DFT results

O6SnV2 (No. 8) by MACE-MPA-0 (machine-learned potential) (remark: doubtful: the cell and its end members may not have kept one structure) => ΔH_mix relative to SnO2 (C2/m) and VO2 (C2/m) 20.06 meV/atom
In6YZn (No. 123), Al-on-In substitution (site 1 of 2), 1 of 24 replaced by DFT-r2SCAN => unit-cell edge length a 6.655 angstrom, lattice parameter c 4.308 angstrom, average distance from the dopant site to its 12 nearest neighbors 3.172 angstrom, ΔV/V (per-atom volumes) -1.046 %
CuGe2Ta (No. 129), neutral vacancy on the Ge sublattice (next to 4 Cu and 4 Ta), 32-atom cell, chemical potentials of the pure elements by DFT (LDA) (remark: doubtful: it includes the strain energy of another functional's geometry) => formation energy E_f 2.19 eV
HfS2Se2V (No. 8), two-dimensional (2D) nanosheet, layer number N = 1 by r2SCAN+D3(BJ)-ATM => formation energy from the elements -1.23 eV per atom
Sc4PtCu2Al (R-3m), (11-20) surface, 6.9 Å film by DFT-PBEsol => E_vac − EF 3.78 eV
RuSc6Se2 (No. 189) by DFT-r2SCAN => unit-cell edge length a 7.453 angstrom, lattice parameter c 3.761 angstrom, crystallographic density Dx 4.853 g/cm3, average nearest-neighbor distance 2.791 angstrom, average distance from Se to its 9 nearest neighbors 2.923 angstrom
Co6Ir3RhRu4 (No. 6) by DFT-PBEsol => formation energy from the elements 0.10 eV per atom
rock-salt InAs (Fm-3m), Pb substituting for In, 1 in 16 by DFT (LDA) (remark: doubtful: it includes the strain energy of another functional's geometry) => substitution energy 0.13 eV
Ba4SrZn5 (P4/mmm), (110) surface, 11.2 Å film by DFT-PBEsol => density of states within about 0.2 eV of the Fermi energy 0.897 states/eV per atom
YPt3As (I4mm), (100) surface, 6.0 Å film by DFT-HSE06 => density of states within about 0.2 eV of the Fermi energy 0.349 states/eV per atom
GeMg2O8Sn2 (No. 12), Ga-on-Sn substitution, 1 of 4 replaced by PBE0 (remark: doubtful) => theoretical largest energy gap near the Fermi level 2.822 eV
BiCu6O8 (No. 225), neutral C at an interstitial site, 30 atoms/cell by r2SCAN-L => density of states within about 0.4 eV of the Fermi energy 0.486 states/eV per atom
AgCd2GaSe4 (No. 8), (010)-oriented surface, t_film = 8.4 Å by PBEsol+D3(BJ) (remark: doubtful: it includes the strain energy of another functional's geometry) => surface energy γ 0.53 J/m2
BeHgS2 (Pna21), (100) surface, 16.0 Å film by r2SCAN+SOC => electron affinity (EA) 4.15 eV
SbZnZr4 (No. 124), (101)-oriented surface, t_film = 6.5 Å by DFT-r2SCAN => density of states within about 0.2 eV of the Fermi energy 1.101 states/eV per atom
AsLaO8ScV (No. 119) by PET-MAD-S 1.6 (machine-learned potential) => G_VRH 47.73 GPa, E_VRH 126.9 GPa, elastic stiffness c11 213.8 GPa, elastic stiffness c12 47.57 GPa, elastic stiffness c13 82.72 GPa, elastic stiffness c33 290.5 GPa
BiSc4Sn (No. 74) by DFT-r2SCAN => cell volume per atom 24.2 Å^3/atom
Ca3PdPt2Sr (No. 160) by PET-OMat-S (machine-learned potential) => cell volume per atom 25.6 Å^3/atom
CaLa2Zn (No. 71), (001)-oriented surface, t_film = 12.3 Å by HSE03 => theoretical energy band gap 0.00 eV
Ag2Co2Cu (No. 160), neutral vacancy on the Co sublattice (next to 3 Ag, 6 Co and 3 Cu), 35 atoms/cell by DFT-PBEsol => density of states within about 0.4 eV of the Fermi energy 0.914 states/eV per atom, spin polarisation near the Fermi level -66.32 %, cell spin magnetic moment 21.78 μB, maximum spin magnetic moment on a single atom 1.784 μB
HfNiGe (Pnma), (010) surface, 3.8 Å film by DFT-r2SCAN => E_vac − EF 4.38 eV
Ga2Mg5Rh4 (No. 2) by DFT (LDA) (remark: doubtful: it includes the strain energy of another functional's geometry) => formation energy from the elements -0.51 eV per atom
HfTaFe4 (F-43m), Zn substituting for Fe, 1 in 16 by r2SCAN+rVV10 => density of states within about 0.4 eV of the Fermi energy 0.656 states/eV per atom, spin polarisation near the Fermi level -0.13 %, maximum spin magnetic moment on a single atom 2.321 μB
InK3P2 (No. 15) by DFT-r2SCAN => unit-cell edge length a 10.26 angstrom, lattice parameter b 14.50 angstrom, lattice parameter c 6.802 angstrom
As6In8PSb (No. 42), Ge-on-In substitution (next to 2 As, 1 P and 1 Sb), 1 of 16 replaced by DFT-HSE06 => theoretical occupied-unoccupied gap 0.000 eV
chalcopyrite BCuSe2, Hg-on-B substitution, 1 of 8 replaced by DFT-PBEsol => substitution energy 0.89 eV
CoMgZr (No. 63), (001)-oriented surface, t_film = 11.9 Å by rVV10 => E_vac − EF 3.90 eV
Ga3InSe3Te (No. 8) by r2SCAN+D4 => harmonic average of the effective mass of holes over crystal directions 0.305 m_e
Pt2Si2TiZr (No. 115), Ge-on-Si substitution (site 2 of 2), 1 of 8 replaced by DFT-HSE06 => substitution energy 0.05 eV
Ag4Cu3 (No. 107), (100)-oriented surface, t_film = 7.1 Å by DFT (LDA) => theoretical energy band gap 0.00 eV
Hg2STe (No. 43) by PBEsol+D3 => theoretical energy band gap 0.00 eV
HfPt2SSe5 (No. 156), P-on-Se substitution (site 5 of 5), 1 of 20 replaced by DFT-r2SCAN (remark: doubtful: it includes the strain energy of another functional's geometry) => substitution energy 2.06 eV